compound, case, functional, remark, initial-state O 1s binding-energy shift (relative to its element's mean in the defect-free film) [eV], initial-state O 1s binding-energy shift (relative to the same atom without the defect) [eV]
a-InGaZnO4 model prepared by cooling at 270 K/ps, "O atom (bonded to 1 In, 1 Ga and 1 Zn; 3.78 Å from the defect) at interstitial H (charge -1; as a hydroxyl; nearest metals Zn at 2.1 Å, Ga at 2.3 Å, Ga at 2.5 Å, In at 2.9 Å and In at 3.2 Å)", r2SCAN meta-GGA, "not checked against measurements; a learned potential made the glass; metals trap two of the electrons, and in HSE06 such forms are almost never as stable as charge +1; includes a lasting rearrangement of the glass; without the cell's charged background, about 0.2 eV higher per unit of positive charge; with the core hole its sign may differ", 0.03, -0.22
amorphous In-Ga-Zn oxide (In:Ga:Zn = 3:1:2), "O atom (bonded to 1 In, 1 Ga and 2 Zn; 3.42 Å from the defect) at an O vacancy (charge +2; the missing O was bonded to 1 In, 1 Ga and 2 Zn; nearest metals Zn at 2.3 Å, In at 2.7 Å, Zn at 2.7 Å, Ga at 2.9 Å and Ga at 3.3 Å)", r2SCAN meta-GGA, "not checked against measurements; a learned potential made the glass; without the cell's charged background, about 0.2 eV higher per unit of positive charge; with the core hole its sign may differ", 0.48, 0.02